According to DFT-PBE, rhombohedral CdTl<sub>3</sub>InAs<sub>4</sub>Se (space group R3m) has an energy of mixing from CdIn4As4Se and CdTl4As4Se in the R3m structure of 4.202 meV/atom.